First-principles data

tetragonal TaNbCuNi (space group P4mm, tetragonal) / PBEsol / incompressibility 207 GPa
monoclinic Cu<sub>2</sub>CdSnTe<sub>3</sub>S (space group Cm, monoclinic) / PET-OMat-S (machine-learned potential) / incompressibility 47 GPa
tetragonal TiAg<sub>2</sub> (space group P4/nmm, tetragonal) / SevenNet-l3i5 (machine-learned potential) / incompressibility 102 GPa
tetragonal Zr<sub>2</sub>AgCd (space group P4/mmm, tetragonal) / SOGGA / incompressibility 109 GPa
trigonal InGa<sub>4</sub>AlSb<sub>6</sub> (space group P3m1, trigonal) / PET-MAD-S 1.6 (machine-learned potential) / incompressibility 48 GPa
orthorhombic TaIr (space group Cmcm, orthorhombic) / PET-OMat-S (machine-learned potential) / incompressibility 256 GPa
monoclinic Na<sub>2</sub>AcYTe<sub>2</sub>S<sub>2</sub> (space group P2/m, monoclinic) / PET-OMat-S (machine-learned potential) / incompressibility 31 GPa
tetragonal BeOsSi (space group I4mm, tetragonal) / MACE-MPA-0 (machine-learned potential) / incompressibility 275 GPa
cubic perovskite cesium magnesium trichloride / SevenNet-0 (machine-learned potential) / incompressibility 30 GPa
tetragonal ScPd<sub>2</sub>Si<sub>2</sub> (space group I4/mmm, tetragonal) / HSE06 / incompressibility 145 GPa
CsKH2 (space group R3m) / optB88-vdW / incompressibility 13 GPa
TiPd7 (space group Fm-3m) / HISS / incompressibility 187 GPa
trigonal ZrTi<sub>3</sub>C<sub>2</sub>S<sub>2</sub> (space group P3m1, trigonal) / SevenNet-0 (machine-learned potential) / incompressibility 172 GPa
monoclinic SrCaYAgSe<sub>4</sub> (space group P2/m, monoclinic) / PBEsol / incompressibility 58 GPa
BSi2P (space group I-42d) / MACE-MPA-0 (machine-learned potential) / incompressibility 115 GPa
monoclinic Pt<sub>4</sub>Pd<sub>5</sub>Au<sub>3</sub> (space group Cm, monoclinic) / PET-OMAD-S (machine-learned potential) / incompressibility 203 GPa
trigonal LuInGa<sub>2</sub>N<sub>4</sub> (space group P3m1, trigonal) / PBEsol / incompressibility 149 GPa
rhombohedral NiGeF<sub>6</sub> (space group R-3, rhombohedral) / MACE-MPA-0 (machine-learned potential) / incompressibility 34 GPa
monoclinic ZnC<sub>4</sub>H<sub>4</sub>Se<sub>4</sub> (space group C2, monoclinic) / PBEsol / incompressibility 16 GPa
monoclinic Ga<sub>2</sub>IBr<sub>3</sub> (space group Cm, monoclinic) / HSE06+D3(BJ) / incompressibility 12 GPa
tetragonal Y<sub>3</sub>Au<sub>2</sub>Zn (space group P4/mmm, tetragonal) / PET-MAD-S 1.6 (machine-learned potential) / incompressibility 76 GPa
triclinic NbTe<sub>2</sub>Br<sub>2</sub> (space group P-1, triclinic) / rVV10 / incompressibility 27 GPa
AuAlS2 (space group P2/c) / PET-OMat-S+D3(BJ) (machine-learned potential) / incompressibility 84 GPa
monoclinic PbCdSn<sub>2</sub>S<sub>4</sub> (space group P2/m, monoclinic) / LDA / incompressibility 69 GPa